Relaxed structures from a DFT study of B on Al's site at the Al core of the 30° Shockley partial in AlAs (F-43m)

They can include metastable forms and reference structures, such as a clean host or a free molecule. Learned potentials proposed many of the starting structures, and made any amorphous part.

The defect in the dipole's cell (Al287As288B), relaxed in r2SCAN:
576
Lattice="21.4726 -19.6914 0.9582 20.3661 19.6914 -0.876 0 0 16.0645" pbc="T T T"
As 12.514 9.411 -0.379
Al 14.846 10.229 -0.264
Al 28.782 10.269 -0.314
As 17.214 6.136 -0.21
As 24.19 6.143 -0.171
Al 19.535 6.952 -0.173
Al 26.493 6.978 -0.218
As 19.518 9.413 -0.191
As 26.475 9.429 -0.23
Al 21.839 10.234 -0.182
As 14.874 12.701 -0.245
Al 17.21 13.509 -0.165
Al 24.173 13.522 -0.176
As 21.947 2.859 -0.09
Al 24.246 3.688 -0.106
As 21.851 12.693 -0.15
As 17.268 15.972 -0.084
As 24.215 15.979 -0.1
Al 19.607 16.804 -0.052
Al 15.089 0.4 0.035
Al 22.086 0.404 0.031
Al 29.037 0.469 0.049
As 12.786 -0.421 0.098
Al 26.911 -2.869 0.25
Al 12.938 -2.868 0.262
As 29.339 -6.958 0.387
As 31.67 -3.608 0.398
Al 10.697 -6.106 0.467
Al 31.663 -6.105 0.485
As 10.636 -3.649 0.471
As 8.406 -6.981 0.595
Al 6.177 -2.883 0.717
Al 33.982 -2.753 0.843
As 6.353 -0.424 0.85
Al 4.058 0.412 0.938
As 41.22 -0.422 1.053
Al 38.931 0.419 1.1
As 4.252 2.873 1.199
As 33.942 -0.261 1.313
Al 6.614 3.671 1.269
As 6.659 6.142 1.367
Al 34.494 3.698 1.505
As 34.562 6.152 1.517
Al 9.007 6.92 1.544
Al 11.348 10.251 1.606
As 11.404 2.789 1.661
As 32.22 2.766 1.726
As 13.698 6.117 1.706
Al 29.949 7.027 1.663
As 29.943 9.465 1.674
Al 13.728 3.643 1.781
As 20.709 6.137 1.843
As 27.658 6.164 1.78
Al 16.025 6.942 1.784
Al 23.021 6.959 1.838
As 16.019 9.411 1.755
As 22.998 9.414 1.824
Al 18.348 10.228 1.813
Al 25.312 10.242 1.788
As 18.368 12.692 1.844
As 25.312 12.692 1.823
As 18.459 2.861 1.888
As 25.412 2.865 1.907
Al 20.77 3.679 1.906
Al 27.698 3.713 1.857
Al 20.696 13.514 1.865
As 20.748 15.975 1.945
Al 23.079 16.813 1.928
As 16.308 -0.417 2.043
As 30.35 -0.264 2.022
Al 18.606 0.405 2.026
Al 25.557 0.412 2.038
As 23.265 -0.423 2.05
Al 11.593 0.347 2.129
As 18.752 -16.815 2.196
Al 21.078 -15.984 2.161
As 21.147 -13.523 2.243
Al 21.142 -6.152 2.248
As 21.087 -3.694 2.177
Al 16.42 -2.871 2.186
Al 23.399 -2.878 2.189
Al 16.513 -12.707 2.307
Al 23.477 -12.703 2.254
As 16.527 -10.252 2.325
As 23.502 -10.238 2.281
Al 18.844 -9.427 2.281
Al 25.834 -9.425 2.326
As 18.826 -6.97 2.26
As 25.836 -6.952 2.299
Al 14.177 -6.146 2.328
As 14.122 -3.698 2.263
As 28.147 -3.636 2.284
Al 30.47 -2.749 2.34
B 32.201 0.715 2.323
Al 11.89 -9.409 2.438
As 11.868 -6.964 2.445
Al 28.165 -6.12 2.37
As 30.498 -10.284 2.465
As 32.843 -6.952 2.513
Al 7.259 -6.173 2.631
Al 9.564 -2.848 2.591
Al 35.181 -6.152 2.704
As 7.273 -3.733 2.709
As 35.235 -3.678 2.775
Al 37.595 -2.887 2.888
As 2.86 -0.412 2.933
Al 7.487 0.397 2.92
Al 0.563 0.417 2.992
As 37.784 -0.43 3.08
As 9.645 -0.527 3.23
Al 35.5 0.397 3.164
As 7.766 2.851 3.292
As 35.686 2.86 3.442
Al 33.432 7.02 3.526
Al 10.152 3.567 3.598
As 10.172 6.065 3.585
As 31.111 6.252 3.649
As 12.512 9.406 3.637
Al 31.123 3.828 3.667
Al 12.5 6.92 3.688
Al 28.782 10.25 3.706
As 14.953 2.842 3.821
As 28.868 2.89 3.849
As 17.212 6.135 3.807
As 24.19 6.141 3.846
Al 19.533 6.952 3.844
Al 26.494 6.976 3.794
As 19.514 9.412 3.826
As 26.472 9.423 3.787
Al 14.843 10.227 3.75
Al 21.835 10.233 3.835
As 14.868 12.701 3.765
Al 24.164 13.519 3.844
As 21.949 2.859 3.926
Al 17.267 3.674 3.877
Al 24.247 3.687 3.907
As 21.844 12.692 3.869
Al 17.205 13.508 3.853
As 17.261 15.972 3.938
As 24.199 15.975 3.924
As 19.802 -0.416 4.043
Al 22.099 0.405 4.045
Al 29.017 0.425 4.003
Al 19.6 16.805 3.965
As 12.9 -0.444 4.132
As 26.733 -0.415 4.056
Al 15.173 0.387 4.067
As 22.222 -16.812 4.159
Al 17.618 -15.98 4.219
Al 24.564 -15.993 4.171
As 17.609 -3.694 4.192
As 24.593 -3.693 4.214
Al 19.912 -2.871 4.172
As 17.676 -13.523 4.293
As 24.632 -13.527 4.26
Al 19.995 -12.699 4.257
Al 26.971 -12.72 4.327
As 20.01 -10.241 4.284
As 27 -10.246 4.346
Al 15.377 -9.418 4.339
Al 22.333 -9.424 4.284
As 15.356 -6.971 4.32
As 22.319 -6.964 4.262
Al 24.643 -6.153 4.291
Al 17.663 -6.147 4.265
Al 12.98 -2.892 4.293
Al 26.909 -2.865 4.254
As 13.066 -10.235 4.417
Al 29.334 -9.435 4.448
As 29.35 -6.948 4.397
As 31.722 -3.596 4.384
Al 10.735 -6.206 4.506
Al 31.676 -6.093 4.485
As 10.711 -3.78 4.539
As 8.413 -7.002 4.618
Al 32.328 0.685 4.568
Al 6.154 -2.879 4.742
Al 34.093 -2.863 4.796
As 6.263 -0.415 4.905
Al 3.99 0.418 4.987
As 41.221 -0.421 5.066
Al 38.932 0.417 5.118
As 34.387 -0.443 5.17
As 4.233 2.878 5.227
Al 6.596 3.675 5.293
Al 34.564 3.778 5.439
As 6.652 6.144 5.391
As 34.6 6.214 5.509
As 32.296 2.942 5.595
Al 9.002 6.917 5.559
Al 11.344 10.249 5.62
As 11.385 2.755 5.67
As 13.689 6.099 5.72
Al 29.954 7.01 5.683
As 29.948 9.445 5.699
Al 13.723 3.62 5.793
Al 27.697 3.712 5.835
As 27.659 6.161 5.795
Al 16.018 6.934 5.799
As 16.012 9.404 5.772
As 22.993 9.411 5.841
Al 18.342 10.221 5.831
Al 25.307 10.23 5.805
As 25.3 12.678 5.84
As 18.469 2.863 5.901
As 25.414 2.863 5.921
Al 20.776 3.682 5.921
As 20.709 6.138 5.859
Al 23.022 6.957 5.853
As 18.36 12.686 5.861
Al 20.687 13.509 5.884
Al 23.056 16.808 5.949
As 30.389 -0.322 5.957
Al 18.657 0.409 6.047
As 20.73 15.97 5.965
As 16.383 -0.428 6.062
As 23.277 -0.419 6.072
Al 11.6 0.309 6.101
Al 25.573 0.411 6.052
As 18.752 -16.815 6.21
Al 21.076 -15.984 6.179
As 21.093 -3.688 6.193
Al 16.457 -2.882 6.204
Al 23.406 -2.875 6.202
As 21.145 -13.522 6.257
Al 16.544 -12.675 6.311
Al 23.474 -12.704 6.269
As 16.541 -10.227 6.339
As 23.498 -10.24 6.296
Al 18.856 -9.413 6.295
Al 25.83 -9.43 6.345
As 18.833 -6.959 6.276
As 25.83 -6.96 6.314
Al 14.203 -6.175 6.344
Al 21.148 -6.145 6.263
As 14.171 -3.728 6.277
As 28.142 -3.663 6.285
Al 30.461 -2.776 6.299
Al 28.159 -6.137 6.38
As 30.495 -10.286 6.479
Al 11.912 -9.475 6.452
As 11.916 -7.052 6.463
As 32.838 -6.953 6.526
Al 7.249 -6.206 6.645
Al 9.564 -3.026 6.602
Al 35.182 -6.179 6.732
As 7.24 -3.766 6.726
As 35.238 -3.711 6.816
Al 37.586 -2.887 6.913
As 2.803 -0.418 6.968
Al 0.526 0.421 7.019
Al 7.34 0.4 6.985
As 37.768 -0.422 7.121
As 9.533 -0.627 7.217
Al 35.504 0.468 7.157
As 7.768 2.834 7.311
As 35.668 2.911 7.433
Al 33.446 7.001 7.538
Al 10.166 3.562 7.617
Al 31.126 3.748 7.602
As 10.17 6.059 7.598
As 31.135 6.188 7.659
Al 12.5 6.918 7.701
As 12.508 9.404 7.65
Al 28.781 10.236 7.723
As 14.965 2.845 7.831
As 28.866 2.89 7.843
As 17.213 6.139 7.823
Al 26.494 6.967 7.808
As 19.511 9.412 7.844
As 26.471 9.414 7.803
Al 14.842 10.218 7.772
As 14.867 12.689 7.794
Al 29.084 0.452 7.913
As 21.952 2.859 7.942
Al 17.277 3.678 7.888
Al 24.249 3.686 7.919
As 24.19 6.139 7.862
Al 19.535 6.953 7.859
Al 21.833 10.231 7.853
As 21.836 12.688 7.887
Al 17.201 13.503 7.872
Al 24.157 13.511 7.861
As 24.179 15.966 7.939
Al 15.216 0.394 8.043
As 17.253 15.968 7.959
Al 19.59 16.802 7.988
As 12.963 -0.467 8.061
As 19.815 -0.416 8.076
As 26.792 -0.414 8.061
Al 22.109 0.405 8.067
As 22.21 -16.81 8.182
Al 17.623 -15.97 8.232
Al 24.552 -15.987 8.198
As 17.622 -3.696 8.221
As 24.6 -3.688 8.23
Al 19.923 -2.871 8.193
As 17.677 -13.513 8.308
As 24.625 -13.524 8.28
Al 19.998 -12.694 8.274
As 20.01 -10.235 8.302
Al 22.333 -9.421 8.301
As 15.365 -6.978 8.35
As 22.32 -6.96 8.28
Al 24.644 -6.151 8.306
Al 17.671 -6.149 8.288
Al 13.016 -2.921 8.287
Al 26.922 -2.872 8.256
Al 26.968 -12.73 8.355
As 26.996 -10.255 8.367
Al 15.382 -9.425 8.36
As 29.342 -6.959 8.413
As 31.685 -3.605 8.391
As 13.073 -10.258 8.452
Al 29.331 -9.445 8.466
Al 10.758 -6.305 8.492
Al 31.668 -6.107 8.501
As 10.782 -3.902 8.496
As 8.413 -7.018 8.631
Al 6.127 -2.888 8.76
Al 34.047 -2.901 8.81
As 6.17 -0.425 8.963
Al 3.918 0.425 9.015
As 34.323 -0.43 9.138
As 41.198 -0.424 9.097
Al 38.922 0.422 9.146
As 4.228 2.877 9.247
Al 6.609 3.642 9.329
As 6.654 6.118 9.414
Al 34.599 3.786 9.473
As 34.596 6.216 9.541
Al 32.255 0.664 9.551
Al 9.001 6.907 9.578
Al 11.341 10.244 9.636
As 11.439 2.796 9.684
As 32.272 3.04 9.661
As 13.704 6.127 9.733
Al 29.964 6.99 9.686
As 29.954 9.429 9.71
As 9.599 -0.636 9.802
Al 13.758 3.659 9.805
As 27.666 6.153 9.808
Al 16.03 6.949 9.818
As 16.016 9.416 9.796
Al 18.344 10.228 9.85
Al 25.312 10.233 9.819
As 18.467 2.863 9.918
As 25.419 2.859 9.933
Al 20.776 3.681 9.936
Al 27.7 3.706 9.851
As 20.711 6.137 9.874
Al 23.024 6.957 9.869
As 22.998 9.411 9.856
As 18.356 12.691 9.883
As 25.31 12.682 9.851
Al 20.684 13.51 9.903
Al 11.803 0.365 10.035
As 20.721 15.97 9.987
Al 23.046 16.806 9.968
As 16.354 -0.421 10.085
As 23.29 -0.419 10.088
As 30.186 -0.411 10.059
Al 18.64 0.408 10.068
Al 25.59 0.408 10.054
As 18.739 -16.811 10.23
Al 21.067 -15.981 10.2
As 21.095 -3.688 10.216
Al 16.455 -2.876 10.223
Al 23.409 -2.876 10.22
As 21.139 -13.521 10.276
Al 16.547 -12.674 10.333
Al 23.469 -12.704 10.289
As 23.494 -10.241 10.314
Al 18.855 -9.413 10.316
As 18.833 -6.959 10.301
As 25.82 -6.968 10.331
Al 21.148 -6.145 10.283
As 14.168 -3.721 10.302
As 28.119 -3.684 10.308
As 16.539 -10.227 10.365
Al 25.825 -9.436 10.363
Al 14.199 -6.171 10.363
Al 28.149 -6.157 10.399
Al 30.451 -2.875 10.356
As 30.493 -10.295 10.496
Al 11.913 -9.475 10.482
As 11.912 -7.049 10.498
As 32.832 -6.957 10.544
Al 9.597 -3.024 10.451
Al 7.26 -6.195 10.658
As 7.268 -3.75 10.724
Al 35.175 -6.176 10.752
As 35.218 -3.7 10.837
Al 37.576 -2.896 10.934
Al 7.547 0.331 10.925
As 2.753 -0.421 10.993
As 37.746 -0.428 11.142
Al 0.482 0.422 11.055
Al 35.49 0.464 11.197
As 7.829 2.785 11.322
As 35.663 2.903 11.47
Al 10.199 3.566 11.64
As 10.181 6.063 11.613
Al 33.446 7.015 11.578
Al 31.086 3.8 11.704
As 31.125 6.223 11.698
Al 12.507 6.928 11.719
As 12.51 9.414 11.669
Al 28.791 10.235 11.738
As 17.217 6.139 11.839
Al 26.499 6.971 11.823
As 26.477 9.418 11.817
Al 14.841 10.236 11.793
As 14.858 12.714 11.823
As 14.961 2.855 11.85
As 28.845 2.894 11.876
Al 17.277 3.678 11.906
Al 24.25 3.683 11.936
As 24.195 6.138 11.877
Al 19.537 6.952 11.875
As 19.517 9.412 11.858
Al 21.837 10.232 11.867
As 21.845 12.689 11.898
Al 17.198 13.513 11.894
Al 24.164 13.516 11.871
As 24.2 15.97 11.941
Al 28.996 0.459 12.049
As 21.951 2.858 11.957
As 17.241 15.979 11.988
Al 19.584 16.806 12.012
As 12.882 -0.44 12.111
As 19.802 -0.414 12.097
As 26.737 -0.427 12.1
Al 15.158 0.4 12.061
Al 22.105 0.404 12.083
As 22.199 -16.811 12.202
Al 24.546 -15.988 12.216
As 17.61 -3.688 12.246
As 24.59 -3.695 12.25
Al 19.915 -2.87 12.213
Al 17.622 -15.973 12.259
As 17.672 -13.518 12.331
As 24.62 -13.526 12.297
Al 19.994 -12.698 12.295
As 20.008 -10.239 12.322
Al 22.33 -9.425 12.32
As 22.316 -6.965 12.299
Al 24.639 -6.157 12.325
Al 17.663 -6.143 12.309
Al 12.983 -2.895 12.291
Al 26.909 -2.885 12.287
Al 26.966 -12.736 12.369
As 26.994 -10.261 12.381
Al 15.377 -9.414 12.384
As 15.354 -6.966 12.376
As 29.336 -6.968 12.433
As 31.68 -3.626 12.436
As 13.066 -10.24 12.49
Al 29.328 -9.453 12.483
Al 10.737 -6.21 12.494
Al 31.664 -6.126 12.528
As 10.719 -3.78 12.48
As 8.419 -7.013 12.643
Al 6.15 -2.872 12.764
Al 34.038 -2.897 12.847
As 6.229 -0.412 12.888
Al 3.965 0.42 12.977
As 41.158 -0.418 13.142
As 34.286 -0.426 13.175
Al 38.858 0.417 13.207
As 4.246 2.873 13.248
Al 6.631 3.628 13.324
As 6.663 6.111 13.416
Al 34.586 3.776 13.52
As 34.591 6.209 13.568
Al 9.006 6.911 13.591
Al 32.233 0.663 13.662
As 11.435 2.803 13.71
As 32.259 3.037 13.712
Al 29.967 6.99 13.744
As 29.952 9.436 13.74
Al 11.344 10.249 13.657
As 9.458 -0.556 13.768
Al 13.748 3.66 13.827
As 13.706 6.13 13.751
As 27.662 6.166 13.831
Al 16.032 6.949 13.832
As 16.022 9.416 13.805
Al 25.312 10.236 13.834
As 18.461 2.861 13.936
Al 27.686 3.721 13.89
As 20.71 6.135 13.89
Al 23.023 6.956 13.883
As 22.999 9.411 13.871
Al 18.351 10.229 13.862
As 18.37 12.691 13.892
As 25.31 12.686 13.864
Al 20.697 13.513 13.914
As 25.41 2.861 13.954
Al 20.772 3.678 13.954
As 20.749 15.973 13.993
Al 23.079 16.81 13.974
As 16.299 -0.413 14.109
As 23.276 -0.421 14.11
As 30.164 -0.417 14.101
Al 11.636 0.35 14.084
Al 18.602 0.406 14.084
Al 25.573 0.41 14.103
Al 21.059 -15.987 14.222
As 21.091 -3.69 14.233
Al 16.423 -2.868 14.242
Al 23.403 -2.877 14.241
As 18.725 -16.818 14.26
As 21.134 -13.527 14.297
Al 23.466 -12.709 14.308
As 23.492 -10.245 14.331
Al 18.852 -9.415 14.334
As 18.83 -6.961 14.317
As 25.817 -6.971 14.348
Al 21.145 -6.147 14.301
As 14.125 -3.693 14.324
As 28.107 -3.688 14.332
Al 16.541 -12.677 14.355
As 16.537 -10.23 14.382
Al 25.823 -9.438 14.377
Al 28.145 -6.16 14.419
Al 14.176 -6.145 14.384
Al 30.435 -2.879 14.393
As 30.495 -10.291 14.513
Al 11.893 -9.418 14.508
As 11.87 -6.971 14.523
Al 9.546 -2.856 14.465
As 32.832 -6.952 14.571
Al 7.256 -6.18 14.664
As 7.267 -3.744 14.731
Al 35.164 -6.139 14.785
As 35.185 -3.651 14.9
Al 7.544 0.369 14.894
Al 37.553 -2.878 14.962
As 2.843 -0.417 14.996
Al 0.554 0.417 15.053
As 37.631 -0.41 15.202
As 7.808 2.817 15.347
Al 35.318 0.459 15.367
As 35.635 2.897 15.518
Al 10.182 3.579 15.649
As 10.179 6.073 15.632
Al 33.429 7.005 15.602
As 31.13 6.163 15.739
Al 12.507 6.927 15.737
Al 31.113 3.709 15.816
As 14.95 2.855 15.871
As 28.833 2.897 15.894
Al 17.269 3.674 15.925
As 19.786 -0.417 16.101
As 26.76 -0.416 16.127
As 22.222 -16.813 16.208
Al 24.565 -15.993 16.219
Al 19.904 -2.873 16.225
Al 17.599 -15.982 16.286
As 24.63 -13.528 16.309
Al 19.988 -12.702 16.313
As 20.007 -10.244 16.337
Al 22.33 -9.426 16.337
As 22.319 -6.966 16.314
Al 24.641 -6.154 16.343
Al 17.655 -6.146 16.321
As 17.598 -3.691 16.253
As 24.594 -3.692 16.267
As 17.664 -13.526 16.35
Al 26.973 -12.73 16.371
As 26.997 -10.256 16.392
Al 15.369 -9.418 16.398
As 15.345 -6.967 16.382
As 13.057 -10.241 16.492
Al 29.331 -9.444 16.499
